monoclinic Mn2GeMoO7 (Cm, #8), biaxial ε∥ = -3%, (001) plane; GGA-PBEsol; volume per atom: 12.5 Å3/atom
rhombohedral GaB4N3P2 (R3m, #160); PET-MAD-S 1.6 (machine-learned potential); volume per atom: 9.4 Å3/atom